Within B3LYP-D4/C-PCM, the first transition state in the aqueous cleavage of the Ge-Ge bond of Ge(GeH3)(OH)2-GeH3 (a cluster model of germanium) by HF2⁻ (2 further explicit waters, etchant at 1 mol/L, direct path with no adduct; at this point: Ge-F forms and Ge-Ge breaks) is found to have a Ge-Ge distance (bond to the leaving group) of 3.557 Å, a magnitude of the imaginary frequency of 40 cm-1, a Ge-F distance (forming bond) of 1.826 Å and an angle between the forming bond and the bond to the leaving group of 165 degrees.

Within HISS, vacant O site in low-density amorphous InGaZnO4 (mass density 5.24 g/cm³) (168-atom cell, configuration 3) (remark: a learned potential made the glass; not checked against measurements; corrected for the glass's own relaxation) is found to have a transition level below conduction band (+2/0, between each charge's most stable site) of 0.18 eV.